DFT results

Crystal; Symmetry; Theory; Result; measured
Li3AlGeO5; Cm; HSE06; theoretical least direct gap 5.93 eV; -
SrCu2GeS4; I-42m, tetragonal; HSE06; theoretical least direct gap 1.99 eV; -
Cs2VO2(AsO4); Pmc21, orthorhombic; LDA; theoretical least direct gap 3.44 eV; -
Si7B6O23; Ima2, orthorhombic; HSE06; "theoretical least direct gap 7.84 eV; density 1.19 g/cm³"; -
KSnSb; P63mc, hexagonal; HSEsol; "theoretical least direct gap 0.77 eV; density 4.35 g/cm³; energy above competing phases -39 meV/atom"; -
V3O4; I41md; r2SCAN+U; theoretical least direct gap 0.61 eV; -
Rb2KBF6; Fm-3m, cubic; HSE06; "theoretical least direct gap 8.61 eV; density 3.74 g/cm³; energy above competing phases 335 meV/atom"; -
ZrI2; R-3; HSE06; theoretical least direct gap 0.85 eV; ZrI2 (α (β-MoTe2 type), P21/m): band gap = 0.1 eV (approximate, electrical)